Computed values

1. α-MoO3 (Pnma), Au on Mo's site: r2SCAN+rVV10 d_min(Au–O), q = -3 1.95 Å, Au displacement from the ideal lattice site, charge state -3 0.19 Å, d_min(Au–O), q = -4 2.03 Å, Au displacement from the ideal lattice site, charge state -4 0.08 Å, d_min(Au–O), q = -5 2.00 Å, Au displacement from the ideal lattice site, charge state -5 1.00 Å